{"compound": "hafnium titanium molybdenum silicide (HfTiMo2Si4)", "space_group": "C2/m", "system": "(1 0 0) slab, film thickness 6.3 Å", "method": "PBEsol", "DOS near EF (about ±0.2 eV) [states/eV per atom]": 0.676}
{"compound": "InGaSeTe", "space_group": "R3m", "system": "sheet, N = 2 layers", "method": "PET-OMat-S+D3(BJ) (machine-learned potential)", "energy of cleavage [J/m^2]": 0.3}
{"compound": "claudetite I (arsenious oxide)", "system": "sheet, 1 layer thick", "method": "PBE+D3(BJ)", "formation energy per atom [eV atom⁻¹]": -1.2}
{"compound": "tungsten mononitride", "space_group": "P6_3/mmc", "system": "(10-10) slab, film thickness 7.3 Å", "method": "PBEsol", "mean nearest-neighbour (NN) spacing [Å]": 2.122, "height difference between the highest and lowest nuclei in the film [Å]": 6.188, "shortest interatomic distance [Å]": 2.098}